DFT results

| Crystal | Space group | Theory | Theoretical band gap [eV] |
|---|---|---|---|
| MgSb$_{2}$Te$_{4}$ | R$\bar{3}$m | HSE | 0.94 |